First-principles data

| formula | symmetry | functional | calculated bandgap [eV] |
|---|---|---|---|
| orthorhombic GdTe3 | Cmcm, orthorhombic | r2SCAN+rVV10 | 0.00 |
| MgCo2Sn | I4/mmm | r²SCAN | 0.00 |
| orthorhombic La3W2N7 | Fmm2, orthorhombic | r²SCAN | 0.96 |
| orthorhombic LiAlS2 | Pna2_1, orthorhombic | r2SCAN+rVV10 | 4.71 |